Crystal  Space group  Case  Method  Remark  Result
Be1 S1  #136  +4.5% biaxial strain in the (001) plane  PET-MAD-S 1.6 (machine-learned potential)  -  energy relative to the unstrained cell 32.15 meV/atom; mean in-plane stress, positive in tension 7.284 GPa
tetragonal PtS  -  -1.6% biaxial strain in the (110) plane  SCAN+rVV10  -  energy relative to the unstrained cell 4.742 meV/atom; mean in-plane stress, positive in tension -2.643 GPa
Ba1 S3  #113  +1% biaxial strain in the (001) plane  MACE-MPA-0+D3(BJ) (machine-learned potential)  -  energy relative to the unstrained cell 1.223 meV/atom; mean in-plane stress, positive in tension 0.772 GPa
Pb3 S4 Sn1  #166  +2.4% biaxial strain in the (0001) plane  BEEF-vdW  -  energy relative to the unstrained cell 7.243 meV/atom; mean in-plane stress, positive in tension 1.772 GPa
Al3 As1 B1 P3  #25  +1.5% biaxial strain in the (001) plane  r2SCAN meta-GGA  -  energy relative to the unstrained cell 4.151 meV/atom; mean in-plane stress, positive in tension 2.328 GPa
CdHg2Zn2Se5  R3m  +2.4% biaxial strain in the (0001) plane  PET-OMAD-S (machine-learned potential)  -  energy relative to the unstrained cell 8.134 meV/atom; mean in-plane stress, positive in tension 2.056 GPa
Sb4 Se3  #166  -2% uniaxial strain along [1-100]  HSE06+D3(BJ)  -  energy relative to the unstrained cell 2.112 meV/atom; uniaxial stress, positive in tension -1.262 GPa
akimotoite (MgSiO3)  R-3  +1.5% uniaxial strain along [1-100], other dimensions held  PET-MAD-S 1.6 (machine-learned potential)  -  energy relative to the unstrained cell 2.706 meV/atom; uniaxial stress, positive in tension 6.487 GPa
Cd1 H2 O2  #8  +3% biaxial strain in the (001) plane, other dimensions held  SevenNet-l3i5 (machine-learned potential)  -  energy relative to the unstrained cell 6.435 meV/atom; mean in-plane stress, positive in tension 2.979 GPa
Cu2 Ni1 P4 Pt1 Sr4  #44  +2% biaxial strain in the (001) plane  DFT (PBEsol)  -  energy relative to the unstrained cell 7.468 meV/atom; mean in-plane stress, positive in tension 2.950 GPa
chalcopyrite BeGeN₂  -  +0.8% biaxial strain in the (100) plane  TM  doubtful: the cell isn't fully relaxed  energy relative to the unstrained cell 1.158 meV/atom; mean in-plane stress, positive in tension 2.740 GPa
Mg2 Pb1 S2 Se2 Sn1  #8  -2% uniaxial strain along [001]  DFT (PBEsol)  -  energy relative to the unstrained cell 1.353 meV/atom; uniaxial stress, positive in tension -0.964 GPa
2H-WS2  P63/mmc  +1.2% shear strain between [0001] and [11-20]  PET-OMAD-S+D3(BJ) (machine-learned potential)  -  energy relative to the unstrained cell 0.196 meV/atom; shear stress 0.327 GPa
GeSi3  Pmma  +2% uniaxial strain along [100], other dimensions held  DFT-LDA  -  energy relative to the unstrained cell 4.415 meV/atom; uniaxial stress, positive in tension 3.446 GPa
ordered Mg₀.₅Hg₀.₅GeAs₂  #82  +1.2% uniaxial strain along [001]  DFT (PBEsol)  -  energy relative to the unstrained cell 0.471 meV/atom; uniaxial stress, positive in tension 0.513 GPa
Bi1 Cl6 Cs1 Cu2  #148  -1% uniaxial strain along [0001]  DFT-LDA  -  energy relative to the unstrained cell 0.106 meV/atom; uniaxial stress, positive in tension -0.113 GPa